Computed values

compound & space group & system & theory & Q$_{Bader}$(Bi), q = 0 [e] \\
\hline
Al4Sb3As & P-43m & Bi on Sb's site, an ordered alloy & r2SCAN+rVV10 & -1.70 \\